{"compound": "NiI2 adsorbed on Ni/Si-terminated NiSi(010) (axes b < a < c)", "method": "detailed balance with unit sticking on RPBE//rev-vdW-DF2", "remark": "the same calculation in rev-vdW-DF2 missed its lab check on binding energies", "lg(k_des/s⁻¹) at T = 200 °C": -13.5, "lg(k_des/s⁻¹) at T = 300 °C": -8.1, "lg(k_des/s⁻¹) at T = 400 °C": -4.4}
{"compound": "Al(CH₃)Cl₂ surface species on a NiAl(100) slab with aluminum termination", "method": "detailed balance with unit sticking on optB88-vdW//rev-vdW-DF2", "remark": "the same calculation in rev-vdW-DF2 missed its lab check on binding energies", "lg(k_des/s⁻¹) at T = 200 °C": -10.1, "lg(k_des/s⁻¹) at T = 300 °C": -5.4, "lg(k_des/s⁻¹) at T = 400 °C": -2.1}